Calculated properties

| compound | symmetry | functional | result |
|---|---|---|---|
| Zn4Se3S | I-42m | HSE06 | net magnetic moment μ 0.00 μ_B/atom |
| orthorhombic CuPdAsSe$_2$ | Cmc2$_1$ | r2SCAN | calculated bandgap 0.00 eV |